DFT results

[r2SCAN+rVV10 with HSE06 band edges] ZrOS (100)/InGaAs2 (001) [zincblende (100)], fit 3: valence offset (film less substrate) = -2.10 eV, conduction offset (film less substrate) = 0.820 eV
[r2SCAN+rVV10 with HSE06 band edges] 1L-GeI2/1L-HgI2: electron barrier from the lower sheet into the upper = 0.304 eV
[r2SCAN meta-GGA] orthorhombic BaMg5Zn2 [Immm, #71]: formation energy = -0.13 eV/atom
[r2SCAN+rVV10] Ti5Si4 (001)/MgCu2 (100) interface: work of separation = 3.34 J/m², shortest distance across = 2.31 Å, contact potential = -0.636 eV
[r2SCAN+rVV10] SrF2 (111)–Cu3Au (111) interface (remark: this method failed a lab check: a work of adhesion's change between two substrates): work of separation = 0.450 J/m², work of adhesion (at most twice the metal's surface energy) = 0.454 J/m², contact angle = 136 degrees
[r2SCAN+rVV10] Ag2F (10-10)/AlAs (110) interface (remark: this method failed a lab check: work of separation): work of separation = 2.12 J/m²
[r2SCAN+rVV10] CaTiO3 (001)/Si (110) interface: work of separation = 1.78 J/m², shortest distance across = 1.73 Å, interface dipole = -1.75 eV
[r2SCAN+rVV10] Ag3Sn (021)/hexagonal Co (10-10) interface: work of separation = 2.58 J/m², shortest distance across = 2.54 Å, contact potential = -0.386 eV
[r2SCAN+rVV10 with HSE06 band edges] InP (110)/RuIn3 (101): valence offset (film less substrate) = -0.351 eV, conduction offset (film less substrate) = 0.472 eV
[r2SCAN meta-GGA] hexagonal Zr10Ga3Sb3 [P-62m, #189]: density = 7.21 g/cm³, energy above competing phases = 23 meV/atom, cohesive energy = 5.29 eV/atom, states at Fermi level = 0.47 per eV per atom
[r2SCAN+rVV10] Co2FeAl (110)/cubic CdS (110) interface: shortest distance across = 2.21 Å, interface dipole = 0.358 eV
[r2SCAN+rVV10 with HSE06 band edges] film of Hf3AlN (001) on BiTaO4 (010) (remark: this method failed a lab check: a barrier's change between two metals on one substrate): electron barrier = 0.147 eV, hole barrier = 4.07 eV
[r2SCAN with HSE06 band edges] Lu/ZnSe (001) interface (remark: this method failed a lab check: a barrier's change between two contacts on one III–V crystal; this method failed a lab check: a barrier's change between two nitrides or other such compounds on Si or Ge): electron barrier = 0.664 eV, hole barrier = 1.63 eV
[r2SCAN+rVV10 with HSE06 band edges] P4/mmm TiAl(101) on P41212 TeO2(110), fit 3 (remark: this method failed a lab check: a barrier's change between two metals on one substrate): electron barrier = 2.43 eV, hole barrier = 1.69 eV
[r2SCAN+rVV10 with HSE06 band edges] CaMoO4 (112)/YOF (0001): valence offset (film less substrate) = -0.440 eV, conduction offset (film less substrate) = -2.28 eV
[r2SCAN+rVV10 with HSE06 band edges] P42/mnm GeO2(110) on Pa-3 RuSe2(100): valence offset (film less substrate) = -1.66 eV, conduction offset (film less substrate) = 0.863 eV
[r2SCAN+rVV10 with HSE06 band edges] film of NbAs2 (001) on Ca3BiN (110), fit 2 (remark: this method failed a lab check: a barrier's change between two metals on one substrate): electron barrier = 0.943 eV
[r2SCAN+rVV10 with HSE06 band edges] film of Cu (110) on LaCuOSe (101) (remark: this method failed a lab check: a barrier's change between two metals on one substrate): electron barrier = 1.53 eV, hole barrier = 1.10 eV
[r2SCAN+rVV10] cubic ZnS (110)/TiO2 (100) [P42/mnm] interface: work of separation = 0.243 J/m², shortest distance across = 2.11 Å, interface dipole = 0.209 eV
[HSE06 + spin-orbit coupling] interface of AlAs1−xPx (x = 0.625) with GaAs1−xPx (x = 0.875) on GaAs(001): electron barrier from the first layer into the second = 0.258 eV, hole barrier from the first layer into the second = -0.538 eV, theoretical first layer's gap = 1.90 eV, theoretical second layer's gap = 1.61 eV
[r2SCAN+rVV10] Ti2AlC (0001)/PrH2 (111) interface: work of separation = 2.55 J/m², shortest distance across = 2.02 Å, contact potential = 1.88 eV
[r2SCAN+rVV10] Pt (111)/Ca4Sb2O (001) interface (remark: this method failed a lab check: work of separation): work of separation = 2.16 J/m²
[r2SCAN+rVV10] BaGeF6 (01-12)/tetragonal BaTiO3 (110) interface: work of separation = 1.08 J/m², shortest distance across = 2.21 Å, interface dipole = -0.210 eV
[r2SCAN+rVV10 with HSE06 band edges] tetragonal PbTiO3 (100)/LaAsTe (001): valence offset (film less substrate) = -2.60 eV, conduction offset (film less substrate) = -0.198 eV